## bare anatase TiO2(001), etch step CF4(g) → CF3 (on 1 O and 1 Ti) + F (on 1 Ti), with the surface's Ti-O parted (CF4 breaking its C-F bond), 1.28 nm² cell
rev-vdW-DF2//r²SCAN+rVV10 results
remark: not checked against measurements; a higher saddle may lie on the way; the saddle covers only a later part of the step; the surface is metastable, as it has a lower form
activation barrier (from the adsorbed state): 1.55 eV
transition-state energy (relative to the separated reactants): 1.41 eV
overall barrier (largest rise from any state to a later one): 1.55 eV

## reaction in which HF2⁻ cleaves the B–O bond of the borosilicate glass model fragment B(OH)2-OSi(OH)3 in an aqueous medium, etchant at 1 mol/L, no additional explicit waters, associative path
LC-ωPBE-D3(BJ)/SMD//B3LYP-D4 results
remark: this method missed its lab check; with so few waters the separated reactants lie too high, so the etchant seems too reactive
Gibbs energy of the reactant complex relative to the separated reactants (25 °C): -4.1 kJ/mol
Gibbs energy of the first transition state relative to the separated reactants (B-F forms and H transfer, 25 °C): 27.9 kJ/mol
Gibbs energy of the intermediate relative to the separated reactants (adduct, 25 °C): -6.7 kJ/mol
Gibbs energy of the second transition state relative to the separated reactants (B-O breaks and H transfer, 25 °C): 52.9 kJ/mol
Gibbs energy of the product complex relative to the separated reactants (25 °C): -20.6 kJ/mol

## amorphous Ga-Zn oxide (Ga:Zn = 2:1), O atom (bonded to 2 Ga and 1 Zn at 1.86 to 1.97 Å), defect-free, quenched sample 3
LAK on r²SCAN geometries results
remark: such values missed their lab check; a learned potential made the glass
quadrupole coupling C_Q of ¹⁷O: -4.54 MHz

## Ge(111), with one H on each top Ge atom, etch step Cl(g) → Cl (on its neighbour Ge), with the surface's Ge-Ge parted (the first reaction of Cl• near the Ge-Ge back bond of (*Ge)GeCl3; once the site has reacted with 2 HCl), 1.25 nm² cell
r²SCAN+rVV10 results
remark: not checked against measurements; its electronic state is in doubt; without the halogen atom's spin-orbit coupling
reaction energy (from the separated reactants to the product): -2.03 eV

## (101)-oriented α-cristobalite SiO2 with a single-silanol surface concentration of 4.9 × 10¹⁴ cm⁻², O atom (in C2H7O3Si; bonded to O and Si) of the adsorbed product of the step O-SiHMe2* + O3 → O-SiMe2(OOOH)* (earlier: SiH2Me2 binds at O-H and loses H as H2), surface coverage 0.61 nm⁻²
PBEsol ΔSCF on r²SCAN+rVV10 geometries results
remark: not checked against measurements; the product may have lower forms
core-level O 1s binding-energy shift (relative to O bonded to O in gaseous O3): -3.34 eV

## PtAl2 (Fm-3m), free-standing 1.67 nm thick (100) film, 11 atomic layers, both faces Al-terminated
PBEsol on rescaled r²SCAN geometries results
remark: this method missed its lab check on elements' work functions
work function: 3.99 eV

## clean AlN(10-10) surface, ordered monolayer of the alcohol C8H18O (R-OH → RO* + H*, R = octyl, H* on a surface anion), surface density 3.24 molecules per nm², 1 in each cell
BEEF-vdW on rev-vdW-DF2 geometries results
remark: not checked against measurements
reaction energy per molecule (from the uncoated surface and the gas, negative if favourable): -3.48 eV

## gaseous Al(PH3), name: (phosphine)aluminium
G0W0@ωB97X-D3(BJ)//ωB97X-D3(BJ) results
remark: not checked against measurements
binding energy of occupied level 7 (counted from the highest, with levels of like energy grouped): 14.6 eV
binding energy of occupied level 8 (counted from the highest, with levels of like energy grouped): 21.5 eV

## HfSiO4 (#141), P_Si-Al_Si, charge +1, spin 1/2, about Cs symmetry, nucleus: Si with 4 O at 1.63 Å, 3.31 Å from the atom with the most spin
DD-PBE0 on HSE06 geometries results
net spin on the atom (in its Voronoi cell): -0.001 electrons

## GaSb:Al (F-43m, N_Al = 5.5×10²⁰ cm⁻³, 3.12% of Ga sites), periodic impurity array (q = 0), undoped r2SCAN+rVV10 latt. params., w/o SOC
LAK on r²SCAN geometries results
remark: not checked against measurements
shift on doping of the lowest level into which the conduction band edge splits: 0.021 eV
spectral weight of the lowest level into which the conduction band edge splits: 91 %
shift on doping of the second-lowest level into which the conduction band edge splits: 0.213 eV
spectral weight of the second-lowest level into which the conduction band edge splits: 7 %

## surface reaction WF6(ads) + Zn(ads) → WF5(ads) + ZnF(ads) on W(110)
harmonic transition-state theory on RPBE//rev-vdW-DF2 results
remark: an adsorbed state has a lower form, perhaps behind a barrier; only an estimate, as no saddle converged; further bonds break past the saddle
log10 of the forward rate constant in s⁻¹ (200 °C, per site at unit coverages): 9.0
log10 of the forward rate constant in s⁻¹ (300 °C, per site at unit coverages): 9.4
log10 of the forward rate constant in s⁻¹ (400 °C, per site at unit coverages): 9.7

## a single W adatom on Al(111) with Ta in a quarter of its top layer
RPBE results
remark: not checked against measurements; the adatom is metastable, as it's lower once it enters or rearranges the surface; the added element's arrangement is assumed
hopping diffusion barrier in the easiest direction: 0.943 eV
barrier for exchange with a surface atom: 1.067 eV

## reactant complex (RC) for the abstraction YCl3(g) + CH3(g) → YCl2(g) + CH3Cl(g), multiplicity = 2
ωB97X-D3(BJ) results
Y-Cl distance (bond that the reaction breaks): 2.44 Å
Y-Cl Mayer bond order (bond that the reaction breaks): 1.00
C-Cl distance (bond that the reaction forms): 3.78 Å
C-Cl Mayer bond order (bond that the reaction forms): 0.00

## one ruthenium adatom on a 1×1 commensurate silver overlayer two atomic layers thick on Pt(111)
DFT (PBEsol) results
remark: the added element's arrangement is assumed
distance to the nearest Ag atom (at the easiest hop's saddle): 2.59 Å
height above the clean surface's outermost atom (at the easiest hop's saddle): 1.98 Å
Bader charge (at the easiest hop's saddle): 0.14 e
magnitude of its Hirshfeld spin moment (at the easiest hop's saddle): 2.51 μB

## gas-phase reaction MoO2(acac)2 + cyclo[NHSiH2NHSiH2] → MoO(cyclo[NSiH2NHSiH2])(acac)2(OH), second reactant: a molecular model of a silazane ring of two Si; surface modeled: silicon nitride; acac: acetylacetonate
ωB97X-V results
Hirshfeld charge on the Mo in the product: 0.98 e

## amorphous In3GaZn2O8 with an amorphous HfO2 overlayer, In atom (bonded to 5 O at 2.05 to 2.25 Å; 2.4 Å from the defect's centre; 4.4 Å into the amorphous In3GaZn2O8 from the interface) at interstitial H (charge +1; 6.2 Å into the amorphous In3GaZn2O8 from the interface) in a stack
r²SCAN ΔSCF on HSE06 geometries results
remark: atoms' shifts narrowly missed their lab check; one small model of the interface
core-level In 3d binding-energy shift (relative to the mean line inside the amorphous In3GaZn2O8 without the defect): 0.44 eV